Calculated properties

1. wurtzite zinc(II) oxide, Li–Na defect pair (Li_Zn–Na_Zn), charge -1, spin 1/2, about C1 symmetry, nucleus: Na with 4 O at 2.15 to 2.28 Å, part of the defect, 2.28 Å from the atom with the most spin: DFT-HSE06 quadrupole coupling eQVzz/h of ²³Na 5.04 MHz, field-gradient asymmetry η 0.21, net spin on the atom (in its Voronoi cell) 0.014 electrons, net p spin on the atom (in its PAW sphere) 0.004 electrons
2. corundum (aluminium oxide), Na-on-Al substitution (Na_Al), charge 0, spin 1, about C1 symmetry, nucleus: Na with 6 O at 2.04 to 2.24 Å, part of the defect, 2.1 Å from the atom with the most spin: PBEsol on HSE06 geometries quadrupole coupling eQVzz/h of ²³Na -4.44 MHz, net spin on the atom (in its Voronoi cell) 0.022 electrons